DFT results

Within SevenNet-l3i5 (machine-learned potential), tetragonal Ta8Ni (space group I4/mmm) is found to have a Hill shear modulus of 37.06 GPa, a Hill Young's modulus EH of 105.2 GPa, an elastic stiffness constant C11 of 253.1 GPa, an elastic stiffness constant C12 of 196.7 GPa, an elastic stiffness constant C13 of 197.4 GPa and an elastic stiffness constant C33 of 276.6 GPa. Within SevenNet-0 (machine-learned potential), orthorhombic HfWPd2Si2 (space group Pmn2_1) is found to have a Hill shear modulus of 45.84 GPa, a Hill Young's modulus EH of 127.6 GPa, a highest phonon frequency at q = 0 for the cell used in the calculation of 354.9 1/cm, a Poisson's ratio (Hill) of 0.392, a longitudinal wave velocity of the polycrystalline aggregate of 4.751 km s⁻¹ and a S-wave velocity of the polycrystalline material of 2.002 km s⁻¹. HgZnSn2Sb4 (space group I-4) was studied in GAM, where its Hill shear modulus equals 18.13 GPa, its Hill Young's modulus EH equals 45.44 GPa, its elastic stiffness constant C11 equals 47.32 GPa, its elastic stiffness constant C12 equals 22.02 GPa and its elastic stiffness constant C13 equals 22.44 GPa. monoclinic Bi4Se3SCl4 (space group Pm) was studied in PET-OMat-S+D3(BJ) (machine-learned potential), where its Hill shear modulus equals 13.74 GPa, its Hill Young's modulus EH equals 34.89 GPa, its highest phonon frequency at q = 0 for the cell used in the calculation equals 269.0 1/cm and its Poisson's ratio (Hill) equals 0.269. orthorhombic CoAg2Ni6Cu6 (space group Fmm2) was studied in MACE-MPA-0 (machine-learned potential), where its Hill shear modulus equals 57.47 GPa, its Hill Young's modulus EH equals 152.5 GPa, its highest phonon frequency at q = 0 for the cell used in the calculation equals 244.1 1/cm, its mixing energy relative to CoNi2Cu2 and AgNi2Cu2 in the I4mm structure equals 38.47 meV/atom, its Poisson's ratio (Hill) equals 0.327 and its longitudinal wave velocity of the polycrystalline aggregate equals 4.970 km s⁻¹. Within MACE-MPA-0 (machine-learned potential), hexagonal Sc2CoAl3 (space group P6_3/mmc) is found to have a Hill shear modulus of 64.09 GPa, a Hill Young's modulus EH of 160.8 GPa, an elastic stiffness constant C11 of 179.1 GPa, an elastic stiffness constant C12 of 65.87 GPa, an elastic stiffness constant C13 of 71.27 GPa and an elastic stiffness constant C33 of 213.1 GPa. monoclinic In7GaSe8 (space group Cm) was studied in MACE-MPA-0+D3(BJ) (machine-learned potential), where its Hill shear modulus equals 15.34 GPa, its Hill Young's modulus EH equals 38.89 GPa and its Poisson's ratio (Hill) equals 0.267. CaMgF4 (space group I41md) was studied in GAM, where its Hill shear modulus equals 26.17 GPa, its Hill Young's modulus EH equals 70.23 GPa, its mixing energy relative to MgF2 and CaF2 in the P42/mnm structure equals 34.85 meV/atom, its Poisson's ratio (Hill) equals 0.342, its longitudinal wave velocity of the polycrystalline aggregate equals 6.214 km s⁻¹ and its S-wave velocity of the polycrystalline material equals 3.048 km s⁻¹. monoclinic AgSn2As3 (space group Cc) was studied in PET-OMat-S (machine-learned potential), where its Hill shear modulus equals 16.39 GPa, its Hill Young's modulus EH equals 44.09 GPa, its Poisson's ratio (Hill) equals 0.345, its longitudinal wave velocity of the polycrystalline aggregate equals 3.568 km s⁻¹, its S-wave velocity of the polycrystalline material equals 1.735 km s⁻¹ and its Debye characteristic temperature from elastic data equals 189.0 K. rhombohedral Mn3Cr2Fe3Co3Si5 (space group R3m) was studied in MACE-MPA-0 (machine-learned potential), where its Hill shear modulus equals 103.8 GPa, its Hill Young's modulus EH equals 260.6 GPa, its elastic stiffness constant C11 equals 340.9 GPa, its elastic stiffness constant C12 equals 102.2 GPa, its elastic stiffness constant C13 equals 80.91 GPa and its elastic stiffness constant C33 equals 387.2 GPa. Within PET-MAD-S 1.6 (machine-learned potential), monoclinic Mo2Ta3NbAl2C6 (space group Pm) is found to have a Hill shear modulus of 53.80 GPa, a Hill Young's modulus EH of 150.0 GPa, a highest phonon frequency at q = 0 for the cell used in the calculation of 763.5 1/cm, a mixing energy relative to MoNb2AlC3 and MoTa2AlC3 in the R3m structure of -2.641 meV/atom, a Poisson's ratio (Hill) of 0.394 and a longitudinal wave velocity of the polycrystalline aggregate of 5.597 km s⁻¹. Within PET-MAD-S 1.6 (machine-learned potential), hexagonal Y3AuAl3Ge2 (space group P-62m) is found to have a Hill shear modulus of 45.64 GPa, a Hill Young's modulus EH of 115.9 GPa, an elastic stiffness constant C11 of 123.4 GPa, an elastic stiffness constant C12 of 63.43 GPa, an elastic stiffness constant C13 of 50.91 GPa and an elastic stiffness constant C33 of 182.7 GPa. tetragonal NiAg8 (space group I4/mmm) was studied in EAM (force field), where its Hill shear modulus equals 35.10 GPa, its Hill Young's modulus EH equals 95.31 GPa, its elastic stiffness constant C11 equals 168.8 GPa, its elastic stiffness constant C12 equals 65.86 GPa, its elastic stiffness constant C13 equals 99.32 GPa and its elastic stiffness constant C33 equals 137.5 GPa. Within SevenNet-l3i5 (machine-learned potential), monoclinic HfZr3Mo4Si4 (space group Pm) is found to have a Hill shear modulus of 53.97 GPa, a Hill Young's modulus EH of 145.2 GPa, a highest phonon frequency at q = 0 for the cell used in the calculation of 363.6 1/cm, a mixing energy relative to HfMoSi and ZrMoSi in the Pnma structure of 0.098 meV/atom, a Poisson's ratio (Hill) of 0.345 and a longitudinal wave velocity of the polycrystalline aggregate of 5.428 km s⁻¹. Within HSE06, hexagonal CaRh3Ge2 (space group P6/mmm) is found to have a Hill shear modulus of 83.05 GPa, a Hill Young's modulus EH of 210.8 GPa, an elastic stiffness constant C11 of 232.6 GPa, an elastic stiffness constant C12 of 73.01 GPa, an elastic stiffness constant C13 of 116.9 GPa and an elastic stiffness constant C33 of 334.0 GPa. cubic Mn5Fe3Co4Si4 (space group P-43m) was studied in PET-OMat-S (machine-learned potential), where its Hill shear modulus equals 110.6 GPa, its Hill Young's modulus EH equals 286.1 GPa, its highest phonon frequency at q = 0 for the cell used in the calculation equals 368.1 1/cm, its mixing energy relative to Mn2CoSi and Fe2CoSi in the F-43m structure equals -13.33 meV/atom, its Poisson's ratio (Hill) equals 0.293 and its longitudinal wave velocity of the polycrystalline aggregate equals 7.126 km s⁻¹. triclinic SbAsN2O2 (space group P1) was studied in r²SCAN, where its Hill shear modulus equals 16.99 GPa, its Hill Young's modulus EH equals 43.34 GPa, its mixing energy relative to SbNO and AsNO in the Cc structure equals -9.860 meV/atom, its Poisson's ratio (Hill) equals 0.276, its longitudinal wave velocity of the polycrystalline aggregate equals 3.658 km s⁻¹ and its S-wave velocity of the polycrystalline material equals 2.036 km s⁻¹. Within PET-OMat-S (machine-learned potential), Mg2Cd4Te3Se3 (space group P1) is found to have a Hill shear modulus of 14.16 GPa, a Hill Young's modulus EH of 37.89 GPa, a highest phonon frequency at q = 0 for the cell used in the calculation of 271.1 1/cm, a mixing energy relative to MgCd2Te3 and MgCd2Se3 in the Cc structure of 9.139 meV/atom, a Poisson's ratio (Hill) of 0.338 and a longitudinal wave velocity of the polycrystalline aggregate of 3.466 km s⁻¹. Pt2AgB (space group P21/m) was studied in PET-OMat-S (machine-learned potential), where its Hill shear modulus equals 40.79 GPa, its Hill Young's modulus EH equals 112.9 GPa, its Poisson's ratio (Hill) equals 0.384, its longitudinal wave velocity of the polycrystalline aggregate equals 3.806 km s⁻¹, its S-wave velocity of the polycrystalline material equals 1.652 km s⁻¹ and its Debye characteristic temperature from elastic data equals 229.8 K. Ta3V2Re6Si (space group Cmmm) was studied in PET-MAD-S 1.6 (machine-learned potential), where its Hill shear modulus equals 101.3 GPa, its Hill Young's modulus EH equals 263.1 GPa, its highest phonon frequency at q = 0 for the cell used in the calculation equals 269.1 1/cm, its mixing energy relative to V5Re6Si and Ta5Re6Si in the Cmmm structure equals 37.45 meV/atom, its Poisson's ratio (Hill) equals 0.299 and its longitudinal wave velocity of the polycrystalline aggregate equals 4.621 km s⁻¹. orthorhombic La2Cu2AlGa5 (space group Amm2) was studied in MACE-MPA-0 (machine-learned potential), where its Hill shear modulus equals 42.14 GPa, its Hill Young's modulus EH equals 105.7 GPa, its highest phonon frequency at q = 0 for the cell used in the calculation equals 285.8 1/cm, its mixing energy relative to LaCuGa3 and LaCuAl3 in the I4mm structure equals 11.85 meV/atom, its Poisson's ratio (Hill) equals 0.254 and its longitudinal wave velocity of the polycrystalline aggregate equals 4.402 km s⁻¹. CdGaSbSe (space group R3m) was studied in PET-OMAD-S (machine-learned potential), where its Hill shear modulus equals 20.86 GPa, its Hill Young's modulus EH equals 54.73 GPa, its elastic stiffness constant C11 equals 81.50 GPa, its elastic stiffness constant C12 equals 34.05 GPa, its elastic stiffness constant C13 equals 28.55 GPa and its elastic stiffness constant C33 equals 90.18 GPa. rhombohedral BaSrSe2O8 (space group R-3) was studied in PBEsol, where its Hill shear modulus equals 18.58 GPa, its Hill Young's modulus EH equals 48.86 GPa, its elastic stiffness constant C11 equals 72.12 GPa and its elastic stiffness constant C12 equals 38.92 GPa. Within PET-MAD-S 1.6 (machine-learned potential), tetragonal Zn2GaPN4 (space group I-4) is found to have a Hill shear modulus of 107.6 GPa, a Hill Young's modulus EH of 271.4 GPa, an elastic stiffness constant C11 of 282.2 GPa, an elastic stiffness constant C12 of 134.7 GPa, an elastic stiffness constant C13 of 149.0 GPa and an elastic stiffness constant C33 of 269.9 GPa.